{"compound": "a-InGaZnO4 model prepared by cooling at 270 K/ps", "system": "Zn atom (neighbours O at 1.89, 1.90, 2.02 and 2.10 Å; nearest metal Ga at 2.73 Å; 2.56 Å from the defect) at interstitial H (charge +1; as a hydroxyl; nearest metals Ga at 2.4 Å, Zn at 2.4 Å, Zn at 2.6 Å, Zn at 2.9 Å and Zn at 3.2 Å)", "method": "LAK ΔSCF on r2SCAN geometries", "remark": "not checked against measurements; a learned potential made the glass; without the cell's charged background, about 0.2 eV higher per unit of positive charge", "core-level Zn 2p binding-energy shift (relative to its element's mean in the defect-free film) [eV]": 0.21}